DFT results

PBE+D3 gives chalcopyrite lithium indium selenide in I-42d a calculated smallest direct gap of 1.611 eV. Experiment gives LiInSe2 (Pna21) a band gap of 2.85 eV.

DFT (PBEsol) gives EuGeN2 in P3m1 (+2% biaxial strain in the (0001) plane) a strain normal to the (0001) plane of -2.162 %.